Calculated properties

PBEsol on HSE06 geometries predicts that a hydrogen–carbon defect pair (Hᵢ–C_Al) in α-alumina (charge -1, spin 1/2, about C1 symmetry, nucleus: Al with 6 O at 1.83 to 2.02 Å, 2.94 Å from the atom with the most spin) (remark: this charge is never the stable one) has a quadrupole coupling eQVzz/h of ²⁷Al of 7.96 MHz and a net spin on the atom (in its Voronoi cell) of 0.002 electrons.
HSE06 ΔSCF on r2SCAN+rVV10 geometries predicts that a surface Zn atom (bonded to 3 O, and to N of the adsorbate; 1.5 Å below the adsorbate-free surface's top heavy atom) beside intact adsorbed Ti(NMe2)4 on bare a-InGaZnO₄ surface (adsorbed at an areal density of 0.86/nm²) (remark: its lab check passed, but had no case like this; one small patch, and a learned potential made the glass; its calibration, in a metal, may not carry over; at best metastable, as a reacted form is lower) has a core-level Zn 2p3/2 binding energy (from the vacuum level of the adsorbate-free surface, calibrated to one measured line) of 1027.19 eV.
RPA+rSE@PBEsol//r2SCAN+rVV10 predicts that AlCl3 adsorbed on Si(111), with one Cl on each top Si atom (coverage 0.87 per nm², intact) (remark: not checked against measurements; counts from the monomer, though the vapour can be largely dimers) has an adsorption energy (negative if bound) of -0.35 eV.
r2SCAN+rVV10 gives a rearranged form of bare β-Si3N4(0001), after replacing 4.0 N per nm² by 3 Cl each (1.50 nm² cell) (remark: a rebuilt layer, which a real surface needn't reach) a mean Bader charge before the modification (surface Si bonded to 1 Cl of the added atoms) of 3.14 e, a mean Bader charge after the modification (surface Si bonded to 1 Cl of the added atoms) of 3.16 e, a mean length of the intact back bonds to N before the modification (surface Si bonded to 1 Cl of the added atoms) of 1.738 Å and a mean length of the intact back bonds to N after the modification (surface Si bonded to 1 Cl of the added atoms) of 1.727 Å.
ωB97M-V//ωB97X-D3(BJ) gives the gas-phase dissociation ZnEt(nPr)⁺ → Zn(nPr) + C2H5⁺ (remark: not checked against measurements) a dissociation energy at 0 K of 2.68 eV.
r2SCAN+rVV10//rev-vdW-DF2 predicts that H₂ on C₂H₅-precovered Ru(0001) (3.9 C₂H₅/nm²) (1.02 nm² of surface per periodic cell) (remark: the same calculation in rev-vdW-DF2 missed its lab check on clean surfaces; an adsorbed state may be short-lived) has an adsorption energy (negative if bound) of -0.62 eV.
RPBE on r2SCAN+rVV10 geometries gives single Au atom on freestanding 1H-WSe₂ monolayer with one Se vacancy in the top Se layer (remark: not checked against measurements) a barrier to pass through the sheet from where it lands (from above) of 5.35 eV and a barrier to pass through the sheet from where it lands (from below) of 3.84 eV.
ωB97X-D3(BJ) predicts that the transition state of the gas-phase abstraction AlF3 + SiH3 → AlF2 + SiH3F (doublet path) has a Al-F distance (breaking bond) of 1.82 Å, a Al-F Mayer bond order (breaking bond) of 0.60, a Si-F distance (forming bond) of 1.87 Å and a Si-F Mayer bond order (forming bond) of 0.52.